Simulation summary

Hf3CdC2 in P63/mmc, +2.4% (11-20) biaxial strain, out-of-plane dimension fixed
functional: PBEsol
calculated bandgap: 0.00 eV

CdSnBi2 in Fm-3m, under an applied pressure of 6 GPa
functional: r2SCAN
DOS near EF (about ±0.2 eV): 0.523 states/eV per atom
mean magnitude of the group velocity on the Fermi surface: 9.464 10⁵ m/s